Calculated properties

Compound  System  Method  Remark  Result
(0001)-oriented hexagonal La$_2$O$_3$ with a hydroxylated surface carrying 10.0 OH sites per nm²  N atom (in C12H29N3Ta; bonded to 2 C and Ta; one of 2 alike) of the adsorbed product of the step O-H* + Ta(NtBu)(NEt2)3 → O-Ta(NtBu)(NEt2)2* + HNEt2, coverage 0.83 per nm²  r2SCAN ΔSCF on r2SCAN+rVV10 geometries  not checked against measurements; one of several forms of this termination; the surface is metastable, as it has a lower form; the product may have lower forms  initial-state part of the N 1s shift (relative to N bonded to 2 C and Ta in gaseous Ta(NtBu)(NEt2)3) -0.77 eV
Al$_2$SiO$_5$-covered GaN(0001)  N atom (bonded to 1 Ge at 1.92 Å and 3 Ga at 1.96 to 2.02 Å; bonded to the added Ge; 1.5 Å into the GaN from the interface at the Ga face (0001) of GaN) at a Ga dangling bond (backed by three N) with Ge in place of the Ga (charge +1; spin moment 1 μB; 0.9 Å into the GaN from the interface at the Ga face (0001) of GaN) in a stack  PBEsol ΔSCF on HSE06 geometries  atoms' shifts narrowly missed their lab check; one small model of the interface  ΔE$_B$^initial(N 1s) vs. the same atom without the defect 1.15 eV; screening part of the defect-induced N 1s core-level shift (same atom, with vs. without the defect) -0.23 eV
bare (100) face of TiN  N atom (in C9H24N3Zr; bonded to 2 C and Zr) of the adsorbed product of the step Zr(NEtMe)4 → Zr(NEtMe)3* + NEtMe*, coverage 0.86 per nm²  r2SCAN ΔSCF on r2SCAN+rVV10 geometries  not checked against measurements; the product may have lower forms  initial-state part of the N 1s shift (relative to N bonded to 2 C and Zr in gaseous Zr(NEtMe)4, after adding the adsorbate-free surface's work function) 0.62 eV
distorted form of the adsorbate-free c-TaN(100) surface  N atom (bonded to 2 C and Hf, and to Ta of the surface; N-C 1.47 Å, N-Hf 2.12 Å, N-surface Ta 2.35 Å) of intact adsorbed Hf(NMe2)4, coverage 0.65 per nm²  r2SCAN ΔSCF on r2SCAN+rVV10 geometries  not checked against measurements; the thin slab distorts; the surface is metastable, as it has a lower form; the slab is probably too thin, so it may be 0.4 eV off  initial-state N 1s CLS (ref.: N bonded to 2 C and Hf in gas-phase TDMAHf, work function Φ of the adsorbate-free surface added) 2.22 eV